DFT results

crystal & symmetry & case & theory & remark & result \\
\hline
PtTa₂Se₆ & - & Sn dopant on a Ta site (Sn_Ta) in a sheet, 1 in 6 & r²SCAN-L & doubtful & electron work function 5.40 eV \\
NiCu₂Sn₄ & C2/m, monoclinic & (001) surface plane, 5.1 Å film & r²SCAN & - & average nearest-neighbor distance 2.592 angstrom; film thickness t from the outermost nuclear positions 2.972 angstrom; shortest interatomic distance d_min 2.591 angstrom \\
Ag₄Si & P4̄2₁c, tetragonal & (001) surface plane, 8.6 Å film & v2-sregTM & - & electron work function 4.23 eV \\
BaPtBi & P6̄m2, hexagonal & neutral Pt-site vacancy (V_Pt), 24-atom cell & HSE06 & doubtful & density of states within about 0.4 eV of the Fermi energy 0.568 states/eV per atom \\
magnesium tantalate & P4₂/mnm, tetragonal & Ge dopant on a Mg site (Ge_Mg), 1 in 4 & HSE06 & - & substitutional energy 5.23 eV \\
ordered Cd₀.₆Hg₀.₄Te & Cm, monoclinic & - & HSE06 & - & computed largest spacing between adjacent energy levels near the Fermi level 0.792 eV; computed energy of the lowest unoccupied state relative to the highest occupied state 0.792 eV \\
Pb₃CdS₂Se₂ & R3̄m, rhombohedral & (112̄0) surface plane, 4.2 Å film & r²SCAN & - & electron affinity χ 2.97 eV \\
HfNbSnS₆ & P312, trigonal & ultrathin sheet, 2 layers & r²SCAN+rVV10 & - & electron work function 5.85 eV \\